Relaxed structures from a DFT study of Ge on Zr's site next to N on O's site in ZrO2 (P21/c); on the O site with 3 Zr at a mean 2.09 Å

They can include metastable forms, forms that only their symmetry keeps from distorting, and reference structures, such as a clean host or a free molecule. Many lattices were held, and may come from another functional. Learned potentials proposed many of the starting structures, and made any amorphous part.

A supercell with the defect (1 Ge, 1 N, 95 O and 47 Zr atoms, net moment 1 μB), relaxed in HSE06:
144
Lattice="-4.2917 -10.4497 -5.2508 4.2917 -10.4497 5.2508 -11.1685 5.2249 5.2802" pbc="T T T"
Zr -3.384 -10.301 -3.75
O -4.938 -9.104 -2.792
O -4.494 -6.55 -2.482
O -4.522 -11.776 -2.414
O -2.581 -4.265 -1.858
O -2.594 -14.775 -1.83
O -2.617 -9.563 -1.837
O -7.764 -9.531 -1.839
Zr -6.072 -10.665 -1.497
Zr -6.055 -5.439 -1.495
Zr -3.81 -13.295 -1.079
Zr -8.962 -8.055 -1.082
Zr -3.8 -8.071 -1.116
O -2.113 -17.386 -0.771
O -2.101 -12.172 -0.778
O -7.272 -12.147 -0.762
O -12.408 -6.931 -0.753
O -7.256 -6.928 -0.766
O -2.112 -6.918 -0.789
O -5.38 -14.409 -0.102
O -0.211 -14.438 -0.12
O -10.512 -9.178 -0.11
O -5.37 -9.171 -0.129
O -0.241 -9.177 -0.135
O -10.543 -3.961 -0.104
O -0.231 -3.984 -0.118
O -5.366 -3.933 -0.123
O -10.07 -6.498 0.143
O -4.926 -6.477 0.148
O -4.939 -11.721 0.17
O -3.017 -3.486 0.742
O -3.039 -13.975 0.805
O -8.186 -8.746 0.806
O -3.043 -8.735 0.788
O -13.413 -3.523 0.802
O -8.198 -3.513 0.805
Zr -1.373 -18.064 1.122
Zr -6.5 -12.842 1.127
Zr -1.338 -12.84 1.107
Zr -11.635 -7.633 1.122
Zr -6.485 -7.604 1.124
Zr -1.342 -7.605 1.103
Zr -11.679 -2.396 1.112
Zr -6.491 -2.383 1.112
Zr -1.284 -2.36 1.145
Zr -4.252 -15.454 1.544
Zr 0.902 -15.46 1.524
Zr -9.391 -10.237 1.543
Zr -4.247 -10.223 1.537
Zr 0.884 -10.21 1.488
Zr -9.402 -5.004 1.544
Zr -4.223 -4.967 1.52
Zr 0.921 -5.003 1.525
Zr -4.247 0.22 1.534
O -2.536 -11.35 1.844
O -2.533 -6.112 1.841
O -7.695 -0.895 1.846
O -2.537 -0.897 1.84
O -2.54 -16.593 1.862
O -7.693 -11.359 1.866
O -12.796 -6.124 1.877
O -7.689 -6.123 1.858
O -5.811 -14.335 2.519
O -0.646 -14.324 2.511
O -10.952 -9.125 2.527
O -5.807 -9.106 2.517
O -0.633 -9.105 2.505
O -10.968 -3.876 2.518
O -5.803 -3.874 2.508
O -0.626 -3.888 2.528
O -5.808 1.35 2.51
O -0.202 -11.779 2.74
O -5.367 -17.01 2.762
O -10.512 -11.825 2.768
O -5.361 -11.794 2.783
O -10.488 -6.577 2.78
O -5.361 -6.558 2.789
O -0.21 -6.572 2.759
O -10.529 -1.324 2.772
O -5.361 -1.333 2.756
O -8.628 -14.756 3.405
O -3.476 -14.773 3.428
O -8.631 -9.559 3.444
O -3.469 -9.536 3.419
O 1.738 -9.51 3.366
O -8.632 -4.322 3.429
O -3.456 -4.291 3.401
O -8.633 0.918 3.424
Zr -6.928 -15.905 3.747
Zr -1.772 -10.669 3.733
Zr -12.076 -5.453 3.749
Zr -6.931 -5.448 3.75
Zr -1.767 -5.445 3.735
Zr -6.942 -0.201 3.736
Zr -12.069 -10.692 3.752
Zr -6.933 -10.689 3.764
Zr -12.07 -0.216 3.762
Zr 0.499 -13.259 4.133
Zr -9.868 -13.346 4.166
Zr -4.68 -13.285 4.173
Zr -9.821 -8.066 4.173
Zr -4.685 -8.064 4.172
Zr 0.489 -8.062 4.15
Zr -9.837 -2.825 4.16
Zr -4.683 -2.828 4.162
Zr -9.864 2.437 4.221
N 2.354 -11.96 4.413
O -8.144 -12.182 4.485
O -2.967 -12.155 4.476
O -8.116 -6.942 4.49
O -2.98 -6.918 4.481
O -8.131 -1.701 4.472
O -11.396 -14.683 4.994
O -1.088 -9.178 5.127
O -6.242 -3.96 5.137
O -6.247 -9.184 5.155
O -10.959 -11.787 5.413
O -5.808 -11.73 5.406
O -0.615 -11.714 5.37
O -10.938 -6.5 5.401
O -0.632 -6.498 5.387
O -10.943 -1.279 5.405
O -5.798 -1.269 5.39
O -5.797 -6.512 5.456
O -10.726 3.714 5.671
O -3.899 -8.748 6.04
O 1.24 -8.745 6.03
O -9.084 -3.496 6.031
O -3.917 -3.526 6.048
O -8.991 1.63 6.048
O -9.073 -8.714 6.081
Zr -7.38 -7.595 6.411
Zr -2.206 -7.614 6.362
Zr -7.373 -2.388 6.358
Zr -5.112 -10.211 6.806
Zr -5.124 -5.002 6.806
O -8.565 -11.345 7.112
O -3.436 -6.154 7.124
O -8.518 -6.018 7.081
O -8.563 -0.931 7.134
O -6.662 -9.052 7.783
O -6.759 -3.909 7.758
O -6.356 -6.448 8.177
Ge -7.877 -5.306 8.791
